1. amorphous phase of InGaZnO$_4$ (3 K/ps quench), Ga atom (neighbours O at 1.88, 1.89, 1.92, 1.98 and 2.08 Å; nearest metal Zn at 2.87 Å), melt-quench model no. 1, without defects: HSE06 ΔSCF on r²SCAN geometries (remark: not checked against measurements; a learned potential made the glass) core-level Ga 2p binding-energy shift (relative to its element's mean in the defect-free film) 0.03 eV